compound & space group & system & functional & remark & result \\
\hline
clean Si(111)-2×2 with adatoms & - & band of the Si-Si stretch of SiH2 bonded to Cl and Si (mixed with the motion of the slab's own bonds; one mode per cell) at the reacting site after the step SiH2Cl2(g) → SiH2Cl* + Cl* (at an adatom and the nearest rest atom (bare Si and bare Si)), 1.5 nm² supercell & r2SCAN+rVV10 & the product may have lower forms & vibrational frequency in the harmonic approximation 446 cm⁻¹; harmonic band position after H → D exchange 437 cm⁻¹ \\
beta-Si3N4 & - & C_N center, N 2c site on the threefold axis, -1 charge state & DFT-HSE06 & - & on-site spring constant k_min of carbon in the most compliant direction 8.5 eV/Å²; on-site force constant of C along the intermediate principal axis 47.0 eV/Å²; C self-force constant along the stiffest principal axis 47.0 eV/Å² \\
D8m Mo5Si3 & - & cell and coordinates from the r²SCAN meta-GGA & r2SCAN + Boltzmann transport with a constant mean free path & this method missed its lab check; the bands' parts of the mean Hall coefficient nearly cancel, so unequal scattering could change even its sign & effective carrier density derived from the magnitude of the averaged Hall coefficient at 295 K 4.00 ×10²² cm⁻³; Hall mobility per nanometre of carrier mean free path (T = 295 K) 0.978 cm² V⁻¹ s⁻¹ \\
amorphous MoO3 with an OH density of 4.1 nm⁻², as a model of native Mo oxide & - & butanal adsorbed, 1.46 nm² surface unit cell & rev-vdW-DF2//r2SCAN+rVV10 & not checked against measurements; one patch of a glass that a learned potential made & energy of molecular adsorption, with negative values meaning bound -0.98 eV \\
gaseous Ru(MeCp)2 & - & name: bis(methylcyclopentadienyl)ruthenium & ωB97X-D3(BJ) & - & ZPVE 6.183 eV \\
Ga vacancy near the interface of Al2O3 on GaN(0001) & - & depth 0.8 Å in GaN, interface 1 = Ga-polar (0001) GaN meeting Al2O3, 3 N + 1 O nearest neighbours & TASK & one site in one model; shallow levels aren't counted; the defect moves or rebonds away from this site; includes a wider rearrangement of the stack & stable defect charge at E_F − E_V = 0, with E_V that of GaN 3 e; equilibrium charge state with E_F at the conduction band edge of GaN -3 e \\
one Nb atom on free-standing monolayer 1H-WSe2 with one Se vacancy in the upper face & - & at the transition state for passing through & r2SCAN+rVV10 & the spin state depends on the k-mesh; the top is a crossing of two electronic states & m_Hirshfeld(Nb) 1.82 Bohr magnetons; M_tot 3 Bohr magnetons \\
clean (100)-oriented TiN surface & - & reaction thiophene → C4H4S* (with its ring open), 1.16 nm² supercell, gas pressure 10 Pa & transition-state theory on rev-vdW-DF2//r2SCAN+rVV10 & this method missed its lab check on sticking probabilities; the product can fall back, so it assumes a further step that takes 1 s & log10(r_net / s⁻¹) per site at 150 °C, competing reactions neglected -7.4; log10(r_net / s⁻¹) per site at 250 °C, competing reactions neglected -8.5; log10(r_net / s⁻¹) per site at 350 °C, competing reactions neglected -9.2; log10(r_net / s⁻¹) per site at 450 °C, competing reactions neglected -9.7 \\
decomposition of SiFN(CH3)2* into N(CH3)2* + SiF* on the Si-terminated (021) facet of TiSi2 in the C49 structure (cell axes a < c < b) & - & - & rev-vdW-DF2 & - & r(N···Si) of the scissile bond in the transition structure 2.40 Å; magnitude of the TS imaginary frequency with the slab atoms held fixed 138 cm⁻¹; q_Bader(ads) at the TS -0.80 e; zero-point energy correction to the forward activation energy -0.05 eV \\
isolated Ne⁰–Mn⁰ atom pair & - & for the lowest-energy unrestricted determinant found & scalar-relativistic r2SCAN & - & ⟨S²⟩(R = 2.6 Å) 8.78; ⟨S²⟩(R = 2.8 Å) 8.78; ⟨S²⟩(R = 3 Å) 8.78; ⟨S²⟩(R = 3.25 Å) 8.78 \\
the gas-phase reaction Cu(hfac)(vtms) + HF → CuF(vtms) + Hhfac & - & hfac: hexafluoroacetylacetonato, vtms: vinyltrimethylsilane & CCSD(T)//PBE0-D3(BJ) & not checked against measurements & reaction enthalpy at 298 K 105.3 kJ mol⁻¹ \\
isolated C⁰–Br⁰ atom pair & - & for the lowest-energy unrestricted determinant found & scalar-relativistic r2SCAN & - & ⟨S²⟩(R = 0.9 Å) 0.75; ⟨S²⟩(R = 1 Å) 0.75; ⟨S²⟩(R = 1.1 Å) 0.76; ⟨S²⟩(R = 1.2 Å) 0.76; ⟨S²⟩(R = 1.3 Å) 0.76; ⟨S²⟩(R = 1.4 Å) 0.76 \\
Ir & Fm-3m, cubic & Co_Ir at the 1/2⟨110⟩ edge dislocation, 1/2⟨110⟩(111) slip system, dislocation line along ⟨112⟩, one defect every 9.4 Å along the dislocation & DFT-PBEsol & the same calculation in r2SCAN missed its lab check in other metals & defect–dislocation interaction energy, with attraction counted as positive 0.49 eV \\
bare Ge(100) in the p(2×2) buckled-dimer reconstruction & - & C atom (in CH3; bonded to 3 H, and to Ge of the surface) of reacted GaMe3 (split into C2H6Ga (on Ge) and CH3 (on Ge)), surface coverage 0.78 nm⁻² & PBEsol ΔSCF on r2SCAN+rVV10 geometries & its lab check passed, but had no case like this; other products may be lower & C 1s core-electron binding energy (CEBE) from the adsorbate-free substrate's vacuum level on a scale anchored to one measured line 288.60 eV \\
gaseous MoCp⁺ & - & triplet, cation of: (cyclopentadienyl)molybdenum & ωB97X-D3(BJ) & - & ZPVE 2.281 eV \\
C2H5/Al3Sc(111) with mixed Al/Sc termination & - & - & rev-vdW-DF2 & - & net QTAIM charge on the adsorbate -0.74 e; change in work function due to adsorption of one adsorbate per 1.16 nm² -0.44 eV; highest harmonic vibrational frequency of the adsorbate 2985 cm⁻¹ \\
amorphous SiO2 film surface with an areal OH density of 4.1/nm² & - & reaction O-H* + SiH3(nBu) → O-SiH2(nBu)* + H2 (SiH3(nBu) = butylsilane), 1.45 nm² supercell, gas pressure 10 Pa & transition-state theory on rev-vdW-DF2//r2SCAN+rVV10 & this method missed its lab check on sticking probabilities; one patch of a glass that a learned potential made; the slab has a lower form & log10(r_net / s⁻¹) per site at 150 °C, competing reactions neglected -10.8; log10(r_net / s⁻¹) per site at 250 °C, competing reactions neglected -9.1; log10(r_net / s⁻¹) per site at 350 °C, competing reactions neglected -8.0; log10(r_net / s⁻¹) per site at 450 °C, competing reactions neglected -7.1 \\
the reaction AlHBr2* → AlHBr* + Br* on W(110) & - & - & RPBE//rev-vdW-DF2 & this method puts whole depositions too far uphill & reaction energy relative to isolated adsorbed species, without coadsorbate interactions -0.73 eV \\
polar orthorhombic (Pca21) Hf0.5Zr0.5O2 with Ce on 25% of the cation sites & - & stress-free, one quasi-random Hf12Zr12Ce8O64 cell, single domain, axis 1 the long one and 3 along the polarization as counted from fluorite & DFT (LDA) & not checked against measurements; the polar phase is strongly distorted & e31 piezoelectric coefficient 0.66 C/m2; e32 piezoelectric coefficient -0.33 C/m2; e15 piezoelectric coefficient 0.14 C/m2; e24 piezoelectric coefficient 0.89 C/m2 \\
Cu native-oxide surrogate, Cu2O(100) with 5.6 bridging OH per square nanometer & - & reaction Ru(EtCp)2 → C14H17Ru* + H* (by C-H scission, and then H2O leaves to the gas; Ru(EtCp)2 = bis(ethylcyclopentadienyl)ruthenium) at a full inhibitor layer of (dimethylamino)trimethylsilane (bound by SiMe3(NMe2) + H* → SiC3H9* + C2H7N; 2.8 per nm²), 1.43 nm² supercell, gas pressure 10 Pa & transition-state theory on optB88-vdW//r2SCAN+rVV10 & not checked against measurements; a surface atom is drawn up, over an unknown barrier; with estimated vibrations & E_A (Arrhenius) for volatile product desorption at 250 °C 1.22 eV; log10(k_des/s⁻¹) of the gaseous product at 250 °C 4.7 \\
gas-phase reaction GaF3 + H2O → GaF2(OH) + HF & - & - & PBE0-D3(BJ) & - & absolute wavenumber of the transition state's imaginary normal mode 260 cm⁻¹; R_TS(O-H) for bond breaking 1.393 Å; R_TS(Ga-F) for bond breaking 2.031 Å; forming F-H bond length in the transition state 1.045 Å; forming Ga-O bond length in the transition state 1.847 Å \\
B1 MgO & - & C_O center, charge 0, spin 1, about D3d symmetry, nucleus: Mg with 5 O at 2.04 to 2.14 Å and 1 C at 2.18 Å, 2.18 Å from the atom with the most spin, mean of 6 alike & r2SCAN on HSE06 geometries & - & ²⁵Mg NQCC -5.13 MHz; Voronoi spin population of the atom 0.040 electrons \\
amorphous InGaZnO4 of low density (4.75 g/cm³) & - & Zn atom (with a share of the trapped electrons; neighbours O at 1.92 and 2.02 Å; nearest metal Zn at 2.32 Å; 4.16 Å from the defect) at interstitial H (charge -1; as a hydroxyl; nearest metals Zn at 2.4 Å, Zn at 2.4 Å, Zn at 2.5 Å, Zn at 2.5 Å and Ga at 2.6 Å) & DFT-r2SCAN & not checked against measurements; a learned potential made the glass; it may ionize in a larger cell; metals trap two of the electrons, and in HSE06 such forms are almost never as stable as charge +1; without the cell's charged background, about 0.2 eV higher per unit of positive charge; with the core hole its sign may differ & initial-state ΔBE(Zn 1s) vs. the Zn mean in the defect-free film 0.42 eV; initial-state contribution to the Zn 1s binding energy shift, referenced to the same atom with no defect present -0.32 eV \\
[TiOCl2(OH)2]²⁻(aq) & - & distorted trigonal bipyramidal, singlet & B3LYP-D4/C-PCM with no outer waters & - & bond distance d(O–H) for the H with the most positive atomic charge 0.968 Å; zero-point energy (ZPE) 77.3 kJ mol⁻¹; number of atoms directly bonded to the titanium atom 5 \\